Calculated properties

rVV10 predicts that SnZnS2 (space group #6) (+1% [100] uniaxial strain) has a volume of 26.1 Å³/atom.